## Ba2ThTiO6 [Fm-3m, #225]
HSE06 results
magnetic moment: 0.00 μB/atom

## LiCo(CN2)2 [Pnnm, #58]
r2SCAN results
magnetic moment: 0.00 μB/atom